Relaxed structures from a DFT study of these cases:
- H2O adsorbed on a full inhibitor layer of CF3COOH (bound by CF3COOH → C2O2F3* + ½ H2; 6.3 per nm²) on bare Ru(0001)
- the reaction C2F3O2* + H2O → CF3COOH + OH* at a full inhibitor layer of CF3COOH (bound by CF3COOH → C2O2F3* + ½ H2; 6.3 per nm²) on bare Ru(0001)

They can include metastable forms and reference structures, such as a clean host or a free molecule. Learned potentials proposed many of the starting structures, and made any amorphous part.

A slab (C20F30H2O21Ru100), relaxed in r2SCAN+rVV10 with the first 50 atoms held:
173
Lattice="13.485 0 0 -6.7425 11.6784 0 0 0 27.5" pbc="T T F"
Ru 0 1.557 6
Ru 2.697 1.557 6
Ru 5.394 1.557 6
Ru 8.091 1.557 6
Ru 10.788 1.557 6
Ru -1.349 3.893 6
Ru 1.348 3.893 6
Ru 4.045 3.893 6
Ru 6.742 3.893 6
Ru 9.439 3.893 6
Ru -2.697 6.229 6
Ru 0 6.229 6
Ru 2.697 6.229 6
Ru 5.394 6.229 6
Ru 8.091 6.229 6
Ru -4.046 8.564 6
Ru -1.349 8.564 6
Ru 1.348 8.564 6
Ru 4.045 8.564 6
Ru 6.742 8.564 6
Ru -5.394 10.9 6
Ru -2.697 10.9 6
Ru 0 10.9 6
Ru 2.697 10.9 6
Ru 5.394 10.9 6
Ru 1.348 0.779 8.126
Ru 4.045 0.779 8.126
Ru 6.742 0.779 8.126
Ru 9.439 0.779 8.126
Ru 12.136 0.779 8.126
Ru 0 3.114 8.126
Ru 2.697 3.114 8.126
Ru 5.394 3.114 8.126
Ru 8.091 3.114 8.126
Ru 10.788 3.114 8.126
Ru -1.349 5.45 8.126
Ru 1.348 5.45 8.126
Ru 4.045 5.45 8.126
Ru 6.742 5.45 8.126
Ru 9.439 5.45 8.126
Ru -2.697 7.786 8.126
Ru 0 7.786 8.126
Ru 2.697 7.786 8.126
Ru 5.394 7.786 8.126
Ru 8.091 7.786 8.126
Ru -4.046 10.121 8.126
Ru -1.349 10.121 8.126
Ru 1.348 10.121 8.126
Ru 4.045 10.121 8.126
Ru 6.742 10.121 8.126
Ru 0.003 1.563 10.246
Ru 10.777 1.557 10.249
Ru 2.697 1.556 10.256
Ru 5.398 1.551 10.255
Ru 8.091 1.556 10.265
Ru -1.344 3.898 10.258
Ru 1.353 3.892 10.259
Ru 4.044 3.896 10.251
Ru 6.749 3.898 10.256
Ru 9.44 3.9 10.26
Ru -2.697 6.235 10.263
Ru -0.001 6.23 10.262
Ru 2.696 6.228 10.257
Ru 5.398 6.22 10.254
Ru 8.089 6.224 10.264
Ru -4.051 8.566 10.257
Ru -1.345 8.558 10.254
Ru 1.347 8.563 10.264
Ru 4.04 8.564 10.252
Ru 6.745 8.57 10.254
Ru -5.395 10.9 10.26
Ru -2.701 10.904 10.251
Ru 0.005 10.909 10.255
Ru 2.693 10.895 10.257
Ru 5.396 10.89 10.251
Ru 12.137 0.783 12.237
Ru 9.462 0.742 12.301
Ru 1.327 0.776 12.291
Ru 4.052 0.786 12.297
Ru 6.743 0.803 12.323
Ru 0.014 3.122 12.299
Ru 2.73 3.09 12.302
Ru 5.401 3.135 12.254
Ru 8.09 3.112 12.299
Ru 10.805 3.078 12.279
Ru 1.337 5.432 12.292
Ru -1.376 5.469 12.311
Ru 4.05 5.458 12.298
Ru 6.742 5.462 12.324
Ru 9.463 5.451 12.309
Ru -2.702 7.82 12.294
Ru 0.003 7.802 12.317
Ru 2.718 7.761 12.304
Ru 5.397 7.803 12.252
Ru 8.066 7.781 12.294
Ru -4.029 10.11 12.299
Ru -1.345 10.146 12.251
Ru 1.324 10.114 12.298
Ru 4.046 10.116 12.297
Ru 6.739 10.136 12.318
O 1.243 5.243 14.347
O 9.699 0.549 14.425
O 1.177 0.654 14.359
O 4.054 0.963 14.366
O 6.84 1.051 14.423
O 2.957 2.925 14.386
O 10.955 2.864 14.38
O 8.033 2.962 14.368
O 0.121 3.293 14.415
O 9.659 5.4 14.396
O -1.582 5.458 14.408
O 4.049 5.642 14.365
O 6.832 5.679 14.423
O 2.917 7.586 14.388
O 7.886 7.668 14.361
O -2.721 8.039 14.362
O 0.1 8.006 14.417
O -3.841 9.984 14.385
O 1.162 9.989 14.363
O 4.024 10.251 14.389
O 6.825 10.366 14.42
H -1.62 2.841 14.737
H 10.431 2.133 14.764
C 3.6 1.987 14.923
C 7.485 1.987 14.944
C 0.724 4.272 14.935
C -2.705 5.319 14.95
C 3.565 6.651 14.925
C 7.411 6.657 14.942
C 0.686 8.977 14.94
C -3.182 9.06 14.92
C -6.045 11.324 14.937
C 3.586 11.265 14.957
C 3.995 2.204 16.406
C 3.929 6.854 16.417
C -2.741 9.283 16.389
F -2.149 10.479 16.434
C 3.99 11.48 16.44
F 11.337 1.016 16.486
C 7.707 1.974 16.476
F 4.597 3.398 16.473
C 0.925 4.309 16.464
C -2.689 4.942 16.463
C 7.614 6.688 16.475
F 4.518 8.051 16.506
C 0.919 8.986 16.47
C -5.795 11.32 16.463
F 9.015 2.158 16.71
F -1.861 3.896 16.658
F 2.225 4.497 16.703
F 8.908 6.958 16.713
F -1.856 8.359 16.737
F 2.225 9.194 16.68
F -4.498 11.558 16.671
F 4.854 1.277 16.805
F 4.786 5.925 16.82
F 4.859 10.568 16.831
F 9.601 4.567 16.878
F 7.34 0.828 17.021
F 0.54 3.184 17.048
F 0.269 5.333 17.002
F 6.911 7.668 17.035
F 0.57 7.848 17.039
F 7.369 10.164 17.015
F 0.266 0.616 17.067
F 7.055 2.971 17.068
F 7.295 5.546 17.052
F 0.265 9.987 17.055
F 2.966 2.199 17.243
F -2.254 5.939 17.22
F 2.887 6.837 17.236
F -3.727 9.258 17.274
F 2.981 11.497 17.291

A slab (C20F30H2O21Ru100), relaxed in r2SCAN+rVV10 with the first 50 atoms held:
173
Lattice="13.485 0 0 -6.7425 11.6784 0 0 0 27.5" pbc="T T F"
Ru 0 1.557 6
Ru 2.697 1.557 6
Ru 5.394 1.557 6
Ru 8.091 1.557 6
Ru 10.788 1.557 6
Ru -1.349 3.893 6
Ru 1.348 3.893 6
Ru 4.045 3.893 6
Ru 6.742 3.893 6
Ru 9.439 3.893 6
Ru -2.697 6.229 6
Ru 0 6.229 6
Ru 2.697 6.229 6
Ru 5.394 6.229 6
Ru 8.091 6.229 6
Ru -4.046 8.564 6
Ru -1.349 8.564 6
Ru 1.348 8.564 6
Ru 4.045 8.564 6
Ru 6.742 8.564 6
Ru -5.394 10.9 6
Ru -2.697 10.9 6
Ru 0 10.9 6
Ru 2.697 10.9 6
Ru 5.394 10.9 6
Ru 1.348 0.779 8.126
Ru 4.045 0.779 8.126
Ru 6.742 0.779 8.126
Ru 9.439 0.779 8.126
Ru 12.136 0.779 8.126
Ru 0 3.114 8.126
Ru 2.697 3.114 8.126
Ru 5.394 3.114 8.126
Ru 8.091 3.114 8.126
Ru 10.788 3.114 8.126
Ru -1.349 5.45 8.126
Ru 1.348 5.45 8.126
Ru 4.045 5.45 8.126
Ru 6.742 5.45 8.126
Ru 9.439 5.45 8.126
Ru -2.697 7.786 8.126
Ru 0 7.786 8.126
Ru 2.697 7.786 8.126
Ru 5.394 7.786 8.126
Ru 8.091 7.786 8.126
Ru -4.046 10.121 8.126
Ru -1.349 10.121 8.126
Ru 1.348 10.121 8.126
Ru 4.045 10.121 8.126
Ru 6.742 10.121 8.126
Ru 10.784 1.561 10.249
Ru 4.043 3.899 10.248
Ru 6.753 3.889 10.244
Ru 9.443 3.891 10.237
Ru 8.08 6.235 10.245
Ru -2.698 10.903 10.249
Ru 5.391 10.893 10.25
Ru 5.399 1.547 10.253
Ru 8.093 1.549 10.259
Ru 0.006 1.56 10.253
Ru 2.698 1.558 10.259
Ru -1.344 3.896 10.265
Ru 1.347 3.89 10.265
Ru -2.694 6.238 10.255
Ru -0.006 6.22 10.27
Ru 2.69 6.225 10.263
Ru 5.385 6.232 10.259
Ru -4.045 8.564 10.259
Ru -1.347 8.555 10.253
Ru 1.349 8.561 10.261
Ru 4.045 8.564 10.264
Ru 6.74 8.571 10.26
Ru -5.39 10.903 10.26
Ru 0.008 10.904 10.258
Ru 2.699 10.896 10.265
Ru 12.131 0.81 12.249
Ru 5.402 3.117 12.239
Ru 1.338 0.771 12.299
Ru 4.059 0.785 12.302
Ru 6.752 0.792 12.321
Ru 9.473 0.768 12.299
Ru -0.008 3.11 12.321
Ru 2.733 3.101 12.3
Ru 8.108 3.087 12.291
Ru 10.801 3.087 12.263
Ru -1.414 5.447 12.328
Ru 1.319 5.419 12.312
Ru 6.73 5.411 12.274
Ru 4.031 5.455 12.307
Ru 9.424 5.457 12.253
Ru -2.694 7.812 12.305
Ru 0.002 7.794 12.305
Ru 2.711 7.761 12.299
Ru 5.425 7.801 12.314
Ru 8.068 7.793 12.294
Ru -4.016 10.116 12.297
Ru -1.345 10.141 12.252
Ru 1.333 10.097 12.307
Ru 4.049 10.135 12.318
Ru 6.749 10.157 12.298
O 9.425 5.414 14.294
O 1.194 0.64 14.384
O 9.681 0.654 14.367
O 4.023 0.965 14.381
O 6.83 1.023 14.432
O 2.94 2.94 14.373
O 8.007 2.94 14.398
O 0.064 3.266 14.406
O 1.146 5.238 14.38
O 6.634 5.201 14.373
O -1.825 5.266 14.441
O 3.96 5.623 14.424
O 2.826 7.566 14.353
O 5.654 7.793 14.415
O 7.897 7.759 14.381
O -2.762 8.014 14.391
O 0.019 7.993 14.377
O 1.154 9.937 14.386
O -3.822 9.999 14.377
O 3.972 10.332 14.42
O 6.786 10.39 14.373
H 7.247 4.545 14.761
H 5.745 5.123 14.769
C 3.454 1.936 14.927
C 0.54 4.291 14.944
C -2.986 5.193 14.905
C 3.372 6.609 14.944
C 6.783 7.659 14.945
C -3.335 8.984 14.935
C 0.515 9 14.929
C 3.415 11.318 14.945
C -6.196 11.392 14.928
C 7.373 2.004 14.969
F 10.64 3.286 16.201
C 10.274 4.576 16.307
C 0.193 9.204 16.429
C -6.518 11.583 16.429
C 3.363 1.942 16.465
C 7.155 2.237 16.489
C 0.351 4.482 16.47
C 3.247 6.702 16.481
C 6.8 7.251 16.45
C -3.501 8.953 16.47
F -0.41 10.396 16.536
C 3.236 11.367 16.479
F -0.324 1.111 16.57
F 6.564 3.453 16.608
F 8.985 4.612 16.623
F 5.968 6.214 16.644
F -0.203 5.673 16.686
F 1.935 11.554 16.732
F 2.095 2.111 16.826
F 8.001 6.836 16.816
F 1.964 6.884 16.784
F -4.786 9.184 16.757
F 6.091 10.672 16.832
F 3.914 7.764 16.928
F -0.631 8.261 16.867
F 10.642 0.725 16.993
F 3.813 0.815 16.993
F 6.353 1.33 17.013
F 4.068 2.968 16.957
F -0.42 3.544 16.999
F -3.147 7.779 16.976
F 1.521 4.454 17.105
F 3.684 5.617 17.101
F -2.795 9.91 17.061
F 3.628 10.26 17.078
F 8.28 2.276 17.182
F 1.266 9.211 17.208
F -5.449 11.507 17.213
F -2.541 5.148 17.291
F 6.412 8.231 17.251

A slab (C20F30O20Ru100), relaxed in r2SCAN+rVV10 with the first 50 atoms held:
170
Lattice="13.485 0 0 -6.7425 11.6784 0 0 0 27.5" pbc="T T F"
Ru 0 1.557 6
Ru 2.697 1.557 6
Ru 5.394 1.557 6
Ru 8.091 1.557 6
Ru 10.788 1.557 6
Ru -1.349 3.893 6
Ru 1.348 3.893 6
Ru 4.045 3.893 6
Ru 6.742 3.893 6
Ru 9.439 3.893 6
Ru -2.697 6.229 6
Ru 0 6.229 6
Ru 2.697 6.229 6
Ru 5.394 6.229 6
Ru 8.091 6.229 6
Ru -4.046 8.564 6
Ru -1.349 8.564 6
Ru 1.348 8.564 6
Ru 4.045 8.564 6
Ru 6.742 8.564 6
Ru -5.394 10.9 6
Ru -2.697 10.9 6
Ru 0 10.9 6
Ru 2.697 10.9 6
Ru 5.394 10.9 6
Ru 1.348 0.779 8.126
Ru 4.045 0.779 8.126
Ru 6.742 0.779 8.126
Ru 9.439 0.779 8.126
Ru 12.136 0.779 8.126
Ru 0 3.114 8.126
Ru 2.697 3.114 8.126
Ru 5.394 3.114 8.126
Ru 8.091 3.114 8.126
Ru 10.788 3.114 8.126
Ru -1.349 5.45 8.126
Ru 1.348 5.45 8.126
Ru 4.045 5.45 8.126
Ru 6.742 5.45 8.126
Ru 9.439 5.45 8.126
Ru -2.697 7.786 8.126
Ru 0 7.786 8.126
Ru 2.697 7.786 8.126
Ru 5.394 7.786 8.126
Ru 8.091 7.786 8.126
Ru -4.046 10.121 8.126
Ru -1.349 10.121 8.126
Ru 1.348 10.121 8.126
Ru 4.045 10.121 8.126
Ru 6.742 10.121 8.126
Ru 4.043 3.896 10.25
Ru 9.44 3.895 10.248
Ru 5.394 10.893 10.249
Ru 0.003 1.56 10.252
Ru 2.695 1.555 10.257
Ru 5.398 1.551 10.255
Ru 8.092 1.557 10.266
Ru 10.781 1.56 10.255
Ru -1.344 3.893 10.26
Ru 1.347 3.891 10.261
Ru 6.749 3.897 10.257
Ru -2.698 6.234 10.257
Ru 0 6.228 10.262
Ru 2.694 6.227 10.257
Ru 5.396 6.22 10.254
Ru 8.086 6.224 10.261
Ru -4.051 8.564 10.258
Ru -1.346 8.557 10.253
Ru 1.349 8.563 10.264
Ru 4.038 8.565 10.254
Ru 6.743 8.57 10.253
Ru -5.394 10.899 10.262
Ru -2.702 10.902 10.251
Ru 0.005 10.909 10.255
Ru 2.696 10.9 10.262
Ru 1.33 0.771 12.295
Ru 4.053 0.784 12.296
Ru 6.746 0.802 12.32
Ru 9.47 0.763 12.313
Ru 12.133 0.808 12.253
Ru -0.007 3.111 12.319
Ru 2.731 3.091 12.301
Ru 5.399 3.133 12.255
Ru 8.098 3.107 12.306
Ru 10.802 3.085 12.266
Ru 1.333 5.43 12.296
Ru 9.459 5.437 12.294
Ru -1.38 5.456 12.303
Ru 4.047 5.457 12.296
Ru 6.741 5.46 12.322
Ru -2.702 7.809 12.291
Ru 0.003 7.802 12.315
Ru 2.718 7.762 12.307
Ru 5.395 7.805 12.254
Ru 8.065 7.778 12.295
Ru -4.024 10.104 12.303
Ru -1.345 10.143 12.252
Ru 1.328 10.113 12.3
Ru 4.049 10.128 12.301
Ru 6.739 10.138 12.316
O 1.233 5.246 14.34
O 1.194 0.634 14.358
O 9.713 0.599 14.402
O 4.055 0.95 14.364
O 6.85 1.031 14.405
O 2.975 2.921 14.38
O 8.023 2.953 14.373
O 0.158 3.266 14.395
O 9.645 5.304 14.366
O -1.598 5.386 14.388
O 4.048 5.633 14.359
O 6.83 5.664 14.417
O 2.928 7.583 14.39
O 7.896 7.646 14.364
O -2.73 7.987 14.357
O 0.095 8.006 14.408
O -3.817 9.951 14.389
O 1.172 9.982 14.364
O 4.04 10.3 14.369
O 6.837 10.35 14.408
C 3.6 1.973 14.922
C 7.49 1.967 14.94
C 0.731 4.248 14.916
C -2.719 5.232 14.925
C 3.574 6.645 14.923
C 7.421 6.633 14.942
C -3.18 9.01 14.922
C 0.692 8.969 14.937
C -6.037 11.307 14.934
C 3.597 11.324 14.934
C 3.958 2.172 16.417
C 0.912 4.285 16.447
C -2.703 4.787 16.41
C 3.964 6.843 16.41
C -2.759 9.201 16.402
C 3.989 11.516 16.423
F 11.321 1.038 16.516
C 7.682 1.932 16.475
F 4.564 3.361 16.514
F -1.926 3.695 16.486
C 7.65 6.639 16.472
F 4.568 8.035 16.488
C 0.932 8.953 16.466
F -2.143 10.385 16.473
C -5.797 11.293 16.461
F 8.972 2.103 16.749
F 2.206 4.497 16.708
F 8.958 6.866 16.686
F 2.235 9.163 16.674
F -4.494 11.504 16.673
F 4.796 1.231 16.827
F 9.578 4.455 16.832
F 4.821 5.905 16.793
F -1.902 8.25 16.753
F 4.858 10.586 16.794
F 7.286 0.778 16.989
F 0.532 3.16 17.028
F 0.231 5.299 16.971
F 7.31 5.499 17.04
F 0.588 7.799 17.007
F 7.347 10.139 17.004
F 0.28 0.597 17.063
F 7.01 2.924 17.059
F 6.986 7.631 17.056
F 0.269 9.933 17.073
F 2.905 2.167 17.221
F -2.214 5.723 17.212
F 2.94 6.831 17.25
F -3.762 9.19 17.267
F 2.964 11.479 17.261

A slab (C18F27HO19Ru100), relaxed in r2SCAN+rVV10 with the first 50 atoms held:
165
Lattice="13.485 0 0 -6.7425 11.6784 0 0 0 27.5" pbc="T T F"
Ru 0 1.557 6
Ru 2.697 1.557 6
Ru 5.394 1.557 6
Ru 8.091 1.557 6
Ru 10.788 1.557 6
Ru -1.349 3.893 6
Ru 1.348 3.893 6
Ru 4.045 3.893 6
Ru 6.742 3.893 6
Ru 9.439 3.893 6
Ru -2.697 6.229 6
Ru 0 6.229 6
Ru 2.697 6.229 6
Ru 5.394 6.229 6
Ru 8.091 6.229 6
Ru -4.046 8.564 6
Ru -1.349 8.564 6
Ru 1.348 8.564 6
Ru 4.045 8.564 6
Ru 6.742 8.564 6
Ru -5.394 10.9 6
Ru -2.697 10.9 6
Ru 0 10.9 6
Ru 2.697 10.9 6
Ru 5.394 10.9 6
Ru 1.348 0.779 8.126
Ru 4.045 0.779 8.126
Ru 6.742 0.779 8.126
Ru 9.439 0.779 8.126
Ru 12.136 0.779 8.126
Ru 0 3.114 8.126
Ru 2.697 3.114 8.126
Ru 5.394 3.114 8.126
Ru 8.091 3.114 8.126
Ru 10.788 3.114 8.126
Ru -1.349 5.45 8.126
Ru 1.348 5.45 8.126
Ru 4.045 5.45 8.126
Ru 6.742 5.45 8.126
Ru 9.439 5.45 8.126
Ru -2.697 7.786 8.126
Ru 0 7.786 8.126
Ru 2.697 7.786 8.126
Ru 5.394 7.786 8.126
Ru 8.091 7.786 8.126
Ru -4.046 10.121 8.126
Ru -1.349 10.121 8.126
Ru 1.348 10.121 8.126
Ru 4.045 10.121 8.126
Ru 6.742 10.121 8.126
Ru 5.389 1.551 10.233
Ru 8.094 1.558 10.231
Ru 10.79 1.562 10.246
Ru 6.747 3.905 10.23
Ru 9.446 3.896 10.246
Ru -2.701 10.894 10.241
Ru 0.003 1.559 10.257
Ru 2.689 1.559 10.26
Ru -1.341 3.895 10.262
Ru 1.351 3.89 10.273
Ru 4.04 3.899 10.269
Ru -2.696 6.237 10.268
Ru 0.003 6.222 10.265
Ru 2.695 6.229 10.268
Ru 5.387 6.224 10.255
Ru 8.092 6.227 10.261
Ru -4.049 8.557 10.265
Ru -1.351 8.552 10.255
Ru 1.351 8.563 10.265
Ru 4.039 8.579 10.268
Ru 6.745 8.564 10.255
Ru -5.398 10.9 10.256
Ru 0.007 10.902 10.257
Ru 2.696 10.894 10.268
Ru 5.384 10.891 10.258
Ru 1.325 0.759 12.308
Ru 4.045 0.761 12.27
Ru 6.736 0.823 12.278
Ru 9.44 0.792 12.277
Ru 12.124 0.809 12.257
Ru 0.002 3.108 12.326
Ru 2.748 3.08 12.325
Ru 5.451 3.108 12.258
Ru 8.07 3.094 12.272
Ru 10.793 3.079 12.265
Ru 1.343 5.425 12.316
Ru 9.456 5.422 12.298
Ru -1.378 5.451 12.313
Ru 4.052 5.473 12.318
Ru 6.743 5.464 12.297
Ru -2.701 7.816 12.328
Ru 0.003 7.79 12.301
Ru 2.718 7.78 12.311
Ru 5.394 7.811 12.26
Ru 8.066 7.762 12.311
Ru -4.032 10.108 12.283
Ru -1.344 10.147 12.25
Ru 1.318 10.111 12.314
Ru 6.733 10.127 12.298
Ru 4.033 10.169 12.364
O 6.792 2.336 13.831
O 9.398 0.784 14.325
O 4.151 0.861 14.325
O -3.909 10.007 14.338
O 1.139 0.571 14.385
O 3.142 2.869 14.417
O 0.218 3.227 14.396
O 1.288 5.208 14.386
O 9.642 5.199 14.378
O -1.601 5.354 14.404
O 6.847 5.548 14.369
O 4.076 5.741 14.398
O 7.881 7.549 14.406
O 2.896 7.658 14.386
O 0.061 7.937 14.368
O 1.075 9.949 14.397
O 6.755 10.296 14.361
O -2.758 8.078 14.45
O 3.899 10.592 14.508
H 6.954 2.312 14.784
C 3.816 1.926 14.897
C 0.816 4.183 14.938
C -2.715 5.127 14.927
C 7.402 6.515 14.938
C 3.535 6.728 14.942
C 0.557 8.935 14.934
C -3.329 9.075 14.947
C -6.227 11.299 14.918
C 3.245 11.551 14.969
C 4.398 2.099 16.325
F -1.806 3.577 16.427
C 10.801 4.588 16.379
C -6.519 11.458 16.422
C 9.826 0.097 16.494
F 12.76 0.728 16.528
F 5.425 1.256 16.5
F 4.869 3.34 16.468
C 1.054 4.107 16.465
C 7.518 6.444 16.476
C 3.708 6.9 16.469
C 0.467 8.974 16.473
C -3.354 9.276 16.48
F 9.614 4.108 16.741
F 2.356 4.286 16.717
F 4.235 8.107 16.703
F 8.519 0.103 16.795
F 10.297 1.307 16.815
F 8.798 6.612 16.832
F -0.355 9.975 16.821
F -2.886 10.493 16.773
F 7.101 5.276 16.945
F -4.619 9.222 16.908
F 0.701 2.932 16.964
F 4.51 5.974 16.976
F 6.807 7.423 17.035
F -0.006 7.839 16.964
F 1.66 9.215 17.009
F 6.498 10.344 16.964
F 1.298 0.185 17.092
F 0.376 5.073 17.087
F 2.53 6.829 17.086
F -2.641 8.365 17.122
F -2.304 5.525 17.241
F 3.705 10.862 17.22
F 3.49 1.857 17.263
